a-InGaZnO4 obtained at a quenching rate of 270 K ps⁻¹, O atom (neighbours Ga at 1.85 Å (which has 4 O), In at 2.11 Å (5 O), In at 2.13 Å (5 O); 2.42 Å from the defect) at an O vacancy (charge +2; the missing O was bonded to 1 In, 1 Ga and 2 Zn; nearest metals Ga at 2.2 Å, In at 2.4 Å, Zn at 2.7 Å, Zn at 2.9 Å and Ga at 3.3 Å), spectrum broadened by 1 eV, photon energies calibrated using the experimental ZnO peak by r2SCAN with a full core hole (remark: such values missed their lab check; a learned potential made the glass) => onset of the O K-edge absorption (where the cross-section reaches 0.25 Mb) 531.57 eV, centroid of the O K-edge absorption (over 528 to 548 eV) 538.18 eV, peak energy of the O K-edge absorption (1st of 4 peaks) 532.6 eV, peak energy of the O K-edge absorption (2nd of 4 peaks) 533.9 eV, peak energy of the O K-edge absorption (3rd of 4 peaks) 538.8 eV, peak energy of the O K-edge absorption (4th of 4 peaks) 546.3 eV
amorphous 1:4:1 indium-gallium-zinc oxide, O atom (of a hydroxyl; neighbours Ga at 2.01 Å (which has 5 O), Ga at 2.12 Å (6 O), In at 2.26 Å (5 O); H at 0.989 Å; 0.99 Å from the defect) at interstitial H (charge +1; as a hydroxyl; nearest metals Ga at 2.4 Å, Ga at 2.5 Å, Ga at 2.6 Å, Ga at 2.6 Å and In at 2.7 Å), spectrum broadened by 1 eV, photon energies calibrated using the experimental ZnO peak by r2SCAN with a full core hole (remark: such values missed their lab check; a learned potential made the glass) => onset of the O K-edge absorption (where the cross-section reaches 0.25 Mb) 533.92 eV, centroid of the O K-edge absorption (over 528 to 548 eV) 539.74 eV, peak energy of the O K-edge absorption (1st of 2 peaks) 536.9 eV, peak energy of the O K-edge absorption (2nd of 2 peaks) 540.7 eV